Computed values

- Ba₃O₆Y₂(101) surface [No. 139], 12.8 Å film: DFT-LDA (remark: doubtful: it includes the strain energy of another functional's geometry) surface formation energy 0.82 J m-2
- N₃WY(001) surface [No. 15], 8.7 Å film: r2SCAN meta-GGA surface formation energy 1.76 J m-2
- MgN₂Zn₂(112̄0) surface [No. 164], 5.0 Å film: PET-OMat-S (machine-learned potential) surface formation energy 1.61 J m-2
- AgCu₃Pd₂(101) surface [No. 123], 8.5 Å film: TM (remark: doubtful: it includes the strain energy of another functional's geometry) surface formation energy 2.08 J m-2